Simulation summary

crystal & space group & method & magnetic moment [μB per atom] \\
\hline
AgRuO4 & I-4 & DFT-r2SCAN & 0.17 \\
Rb2KNpF8 & I-4m2 & r²SCAN+U & 0.17 \\
Ti2Ni2IrPdAl2 & P-4m2 & DFT-r2SCAN & 0.00 \\
Co2NiIr2 & P-1 & DFT-r2SCAN & 1.09 \\